At the RPBE on r2SCAN geometries level, one impact of a neutral 6.8 eV Xe atom on clean Pt(111) surface (incident at 30° from the normal, on a line that passes 1.53 Å from Pt at the top and 1.72 Å from Pt at the top, slab at 0 K, at the moment of the greatest force on the projectile) (remark: not checked against measurements; one trajectory, not a mean) shows a potential energy (relative to the slab at rest and the projectile far away) of 3.76 eV.